First-principles data

[PET-OMat-S (machine-learned potential)] Mn3Co7 in P4/mmm (remark: not the ground state): C44 = 159.0 GPa, Voigt-Reuss-Hill Poisson ratio ν_VRH = 0.177, polycrystalline P-wave velocity = 5.559 km s⁻¹, polycrystalline shear wave velocity = 3.482 km s⁻¹, θD from elastic constants = 517.0 K
[MACE-MPA-0 (machine-learned potential)] Ca3LaAl8 intermetallic in R3m: C44 = 41.76 GPa, Voigt-Reuss-Hill Poisson ratio ν_VRH = 0.218
[PET-MAD-S 1.6 (machine-learned potential)] Ti2TaSi2 in P4/mbm: C44 = 110.2 GPa, Voigt-Reuss-Hill Poisson ratio ν_VRH = 0.209, polycrystalline P-wave velocity = 6.258 km s⁻¹, polycrystalline shear wave velocity = 3.794 km s⁻¹, θD from elastic constants = 504.0 K
[PET-OMAD-S (machine-learned potential)] Hf2Pt2GaBi intermetallic in I-42d: C44 = 65.81 GPa, ω_max(Γ) of the simulation cell = 195.1 cm-1, Voigt-Reuss-Hill Poisson ratio ν_VRH = 0.315, polycrystalline P-wave velocity = 3.984 km s⁻¹, polycrystalline shear wave velocity = 2.071 km s⁻¹, θD from elastic constants = 251.4 K
[PBEsol] BaCsFTe in P4/nmm: C44 = 11.54 GPa, Voigt-Reuss-Hill Poisson ratio ν_VRH = 0.301, polycrystalline P-wave velocity = 2.835 km s⁻¹, polycrystalline shear wave velocity = 1.513 km s⁻¹, θD from elastic constants = 157.4 K
[PET-OMat-S (machine-learned potential)] ScRu2CoGa4 in R-3m: C44 = 52.59 GPa, Voigt-Reuss-Hill Poisson ratio ν_VRH = 0.360, polycrystalline P-wave velocity = 4.736 km s⁻¹, polycrystalline shear wave velocity = 2.212 km s⁻¹, θD from elastic constants = 303.9 K
[PET-MAD-S 1.6 (machine-learned potential)] Ca2Pd2Bi intermetallic in P4/mbm (remark: doubtful: it relaxed to a cell whose proportions differ from the given one's by over 8%): C44 = 28.97 GPa, Voigt-Reuss-Hill Poisson ratio ν_VRH = 0.336, polycrystalline P-wave velocity = 3.521 km s⁻¹, polycrystalline shear wave velocity = 1.751 km s⁻¹, θD from elastic constants = 204.8 K
[PET-MAD-S 1.6 (machine-learned potential)] ScTi4Rh5 intermetallic in P4/mmm: C44 = 50.31 GPa, Voigt-Reuss-Hill Poisson ratio ν_VRH = 0.377, polycrystalline P-wave velocity = 5.072 km s⁻¹, polycrystalline shear wave velocity = 2.257 km s⁻¹, θD from elastic constants = 306.0 K